| Formula | Case | Theory | Remark | Result |
|---|---|---|---|---|
| HfO₂(1̄11) (monoclinic, hydroxylated, 2.3 terminal OH nm⁻² + 2.3 bridging OH nm⁻²) | surface Hf atom (bonded to 6 O; 1.5 Å below the adsorbate-free surface's top heavy atom) beside the adsorbed product of the step O-H* + (O)2Hf(C5H5)(NMe2)* → (O)3Hf(C5H5)* + HNMe2 (earlier: HfCp(NMe2)3 binds at O-H and loses NMe2 as HNMe2, then the grafted group loses NMe2 as HNMe2 to another O-H), surface concentration Γ = 0.76 nm⁻² | PBEsol ΔSCF on r²SCAN+rVV10 geometries | its lab check passed, but had no case like this; the product may have lower forms; less sure for a transition metal in a compound | Hf 4f7/2 CLS relative to the substrate component 0.36 eV |
| α-cristobalite SiO₂ (101) with silanol number αOH = 4.9 nm⁻² (single silanols) | Hf atom (in a molecule with no bond to the surface; bonded to 4 N) of intact adsorbed Hf(NEt2)4, surface concentration Γ = 0.61 nm⁻² | PBEsol ΔSCF on r²SCAN+rVV10 geometries | not checked against measurements; at best metastable, as a reacted form is lower; less sure for a transition metal in a compound | core-level Hf 4f7/2 binding-energy shift (relative to Hf bonded to 4 N in gaseous Hf(NEt2)4) 0.57 eV |